## C2Fe2Y in Fddd, #70
DFT-r2SCAN results
net moment: 0.00 μB/atom

## N4Ti2Zr in Cmcm, #63
DFT-r2SCAN results
volume: 10.4 Å³/atom